First-principles data

## Zr3Pt2NiSi3 (Imm2, #44), using the Ti3Pt2NiSi3 cell parameters
r²SCAN results
mean distance to the nearest neighbour: 2.442 Å
mean distance from the Zr site to its 10 nearest neighbours: 2.731 Å

## AuGaSTe (R3m), on the lattice of InGaSTe
r2SCAN+D3(BJ) results
mean distance to the nearest neighbour: 2.449 Å
mean distance from the Au site to its 4 nearest neighbours: 2.373 Å

## Fe2BC (P-6m2, #187), using the Ru2BC cell parameters
GGA-PBEsol results
mean distance to the nearest neighbour: 2.099 Å
mean distance from the Fe site to its 6 nearest neighbours: 2.152 Å

## antimony trisulfide (Sb2S3), 2D sheet
r²SCAN results
mean distance to the nearest neighbour: 2.488 Å
lattice constant a: 3.796 Å
mean distance from the S site to its first shell of neighbours: 2.826 Å

## CdLaCuAsP (Cm), on the lattice of MgLaCuAsP
GGA-PBEsol results
mean distance to the nearest neighbour: 2.580 Å
mean distance from the Cd site to its first shell of neighbours: 2.662 Å

## Hf5Sc2N3 (R-3m, #166), using the Hf5Tl2N3 cell parameters
r²SCAN results
mean distance to the nearest neighbour: 2.409 Å
mean distance from the Sc site to its 12 nearest neighbours: 3.162 Å

## NbReSe4, 2D sheet
r²SCAN results
mean distance to the nearest neighbour: 2.529 Å
height between the outermost atoms: 3.388 Å
lattice constant a: 3.344 Å
lattice constant b: 5.788 Å
mean distance from the Nb site to its 6 nearest neighbours: 2.576 Å

## Ni3Pd2CuSn2 (Pm, #6), using the Ni3Au2CuSn2 cell parameters
r²SCAN results
mean distance to the nearest neighbour: 2.609 Å
mean distance from the Pd site to its 12 nearest neighbours: 2.780 Å

## In2TiF6 (P-3m1, #164), ε = +2.4% along [1-100], all other strain components zero
HSE results
mean distance to the nearest neighbour: 2.046 Å
shortest distance from F to its first shell of neighbours: 1.875 Å
longest distance from F to its first shell of neighbours: 1.878 Å

## KCdCrBr6 (P312, #149), +1% (0001) biaxial strain, out-of-plane dimension fixed
HSE results
mean distance to the nearest neighbour: 2.653 Å
shortest distance from Br to its first shell of neighbours: 2.529 Å
longest distance from Br to its first shell of neighbours: 2.797 Å

## lanthanum cuprate (La2CuO4) (I4/mmm, #139), using the Nd2CuO4 cell parameters
GGA-PBEsol results
mean distance to the nearest neighbour: 2.148 Å
mean distance from the La site to its 8 nearest neighbours: 2.447 Å

## Pb3ZnSe2Te2 (Pmm2, #25), using the Hg3ZnSe2Te2 cell parameters
r²SCAN results
mean distance to the nearest neighbour: 2.644 Å
mean distance from the Pb site to its 4 nearest neighbours: 2.907 Å

## Ru3NiSi4 (R3, #146), using the Fe3NiSi4 cell parameters
GGA-PBEsol results
mean distance to the nearest neighbour: 2.302 Å
mean distance from the Ru site to its 13 nearest neighbours: 2.536 Å

## Zr2Pd7 (C2/m, #12), using the Zr2Ni7 cell parameters
GGA-PBEsol results
mean distance to the nearest neighbour: 2.414 Å
mean distance from the Pd site to its first shell of neighbours: 2.549 Å

## YAsTe (Pnma, #62), strained +1.5% in shear between [001] and [100]
r²SCAN results
remark: doubtful: the cells may differ in a second way, such as a distortion that only some of them made, so their differences needn't come from the stated change
mean distance to the nearest neighbour: 2.896 Å
shortest distance from Y to its first shell of neighbours: 3.017 Å
longest distance from Y to its first shell of neighbours: 3.372 Å

## Ba2CuP2 (Cmc21, #36), strained +1.5% in shear between [100] and [001]
r²SCAN results
mean distance to the nearest neighbour: 2.666 Å
shortest distance from P to its first shell of neighbours: 2.282 Å
longest distance from P to its first shell of neighbours: 2.319 Å